- bare Si(100), with buckled dimers (p(2×2)), reaction SiMe3(NHSiMe3) → SiMe3* + NHSiMe3* (dissociative adsorption), 1.18 nm² cell: rev-vdW-DF2//r2SCAN+rVV10 (remark: not checked against measurements) adsorption energy before reaction (negative if bound) -1.05 eV, reaction energy (from the separated reactants to the product) -2.44 eV
- α-cristobalite SiO2(101) with 4.9 single silanols per nm², reaction O-Sn(NMe2)3* + H2S → O-Sn(NMe2)2(SH)* + HNMe2 (co-reactant's ligand exchange; following O-H* + Sn(NMe2)4 → O-Sn(NMe2)3* + HNMe2; the grafted Sn is bonded to one O of the surface), 1.63 nm² cell: RPBE//r2SCAN+rVV10 (remark: not checked against measurements) adsorption energy before reaction (negative if bound) -0.09 eV, reaction energy (from the separated reactants to the separated products) -0.94 eV, reaction energy (from the separated reactants to the adsorbed products, before desorption) 0.01 eV, desorption energy of the gaseous product -0.95 eV
- β-Si3N4(0001) with 6.0 NH2 and 6.0 NH per nm², etch step (*N)2(*NH)SiCl + HF(g) → (*N)2SiClF···*NH2 (HF adding across the Si-N back bond (to *NH)), 1.50 nm² cell: r2SCAN+rVV10 (remark: not checked against measurements) adsorption energy before reaction (negative if bound) -0.82 eV
- dimerized Ge(100)-(2×1) with one terminal Ge-H bond per dimer atom, etch step (*Ge)2(*GeH)Ge• + HCl(g) → (*Ge)2(*GeH)GeCl + H(g) (the dangling bond taking Cl from HCl), in-plane cell area of 1.28 nm²: RPBE//r2SCAN+rVV10 (remark: not checked against measurements) adsorption energy before reaction (negative if bound) 0.11 eV, reaction energy (from the separated reactants to the separated products) 1.07 eV, reaction energy (from the separated reactants to the adsorbed products, before desorption) 1.13 eV, desorption energy of the gaseous product -0.06 eV